DFT results

formula & symmetry & theory & result \\
\hline
Ba2 N2 Ni3 & Aea2, #41 & r²SCAN & compression modulus 80 GPa \\
Ba2S3 & I41md & diffusion Monte Carlo on cohesion (with LDA's fixed nodes, against r²SCAN+rVV10) & cohesive energy correction ΔE_coh from diffusion quantum Monte Carlo -0.33 eV atom⁻¹ \\